Compound	Functional	V/N [Å³/atom]
ilmenite-type cadmium metastannate	HSE06	13.0